Computed values

## GaAlSb2 (P-4m2), Pt on Ga's site, an ordered alloy
HSE06 results
nearest-neighbour Pt–Sb distance, charge state +1: 2.56 Å
off-centre displacement of the Pt atom at charge +1: 0.17 Å
nearest-neighbour Pt–Sb distance, charge state 0: 2.58 Å
off-centre displacement of the Pt atom at charge 0: 0.13 Å
nearest-neighbour Pt–Sb distance, charge state -1: 2.57 Å
off-centre displacement of the Pt atom at charge -1: 0.07 Å